| formula | symmetry | case | functional | remark | result |
|---|---|---|---|---|---|
| Zn3RuLa2 | R-3m | neutral zinc-on-lanthanum antisite defect, 24-atom host supercell | r²SCAN | - | mean outward shift of the defect site's first shell of neighbours -0.062 Å; largest shift of a host atom 0.297 Å |
| Ag3Pd5 | Amm2 | - | PBEsol | - | volume 15.3 Å³/atom |
| HgNO3I | Pnma | ultrathin sheet, thickness of 2 layers | r2SCAN+D3(BJ) | - | cleavage energy 0.20 J/m2 |
| Ru3Co2NiCu2 | C222 | Pd substituting for Co (site 2 of 2), 1 in 8 | r2SCAN+rVV10 | - | density of states within about 0.4 eV of the Fermi level 1.014 states/eV per atom; spin polarisation near the Fermi level -17.15 %; net spin moment of the cell 23.18 μB; largest spin moment on one atom 1.954 μB |
| GaZn2Hf2 | Cmmm | (110) facet, 8.0-Å-thick slab | SCAN+rVV10 | - | calculated band gap 0.00 eV |
| Al2GaV5 | I4/mmm | (100) facet, 5.5-Å-thick slab | LDA | doubtful: it includes the strain energy of another functional's geometry | surface energy 2.29 J/m2 |
| VGeO4 | I4_1md | (110) facet, 4.4-Å-thick slab | HSE06 | - | largest spin moment on one atom 0.999 μB |
| TiFe3Al2 | P4/mmm | - | PET-OMat-S (machine-learned potential) | - | volume 12.3 Å³/atom |